Calculations on tetragonal SnInPd2 (space group P4/mmm, #123) with N12 yield a lowest optical-branch frequency at the BZ center (negative for an imaginary mode) of 87.02 cm-1.

Calculations on tetragonal LuY2Mg3 (space group P4/mmm, #123) with MACE-MPA-0 (machine-learned potential) yield an elastic constant C44 of 41.33 GPa and a Poisson's ratio (Voigt–Reuss–Hill average) of 0.253.

With r2SCAN, we obtain for tetragonal Al2Co3Sc (space group P4/mmm, #123) (remark: without LO-TO splitting) a maximum zone-center phonon frequency (no LO-TO splitting) of 403 cm-1.

With PBEsol, we obtain for tetragonal Pt8Hf (space group I4/mmm, #139) an E_f of -0.5 eV/atom.

Experiment gives Mg2SiO4 (forsterite) a refractive index of 1.67 (at 589 nm, single value for birefringent crystal). Experiment gives Mg2SiO4 (forsterite, Pnma) a size of the birefringence of 0.035 (at 589 nm, gamma minus alpha). With LDA, we obtain for ringwoodite (Mg2SiO4) an average high-frequency dielectric constant of 3.091, a directionally averaged long-wavelength refractive index of 1.758 and an optical anisotropy Δn (n_e − n_o) of 0.000.

Calculations on tetragonal Au3W2Nb (space group P4/mmm, #123) with rev-vdW-DF2 (remark: doubtful: it includes the strain energy of another functional's geometry) yield an E_f of 0.2 eV/atom.

With MACE-MPA-0+D3(BJ) (machine-learned potential), we obtain for monoclinic Sr2As2O2S3 (space group C2/m, #12) (remark: without LO-TO splitting) a maximum zone-center phonon frequency (no LO-TO splitting) of 703 cm-1.

Calculations on Rb3TeH (space group Pm-3m) with r2SCAN yield a crystal density of 3.625 g/cm3, an average distance from each atom to its closest neighbor of 3.036 Å, a unit-cell parameter a of 5.608 Å and a mean distance d_avg of the 2 nearest atoms from the Rb site of 2.804 Å.